Simulation summary

1. GeSi2N4 [R3m], -1.5% uniaxial strain along [0001]: DFT (PBE) static dielectric constant 13.6